[r2SCAN] SiO₂ in I4₁/amd: energy relative to the C2 structure = 163.0 meV/atom